Simulation summary

crystal	space group	theory	elastic Debye temperature [K]
Ba2SrCl6	P-62m	DFT (r2SCAN)	239.1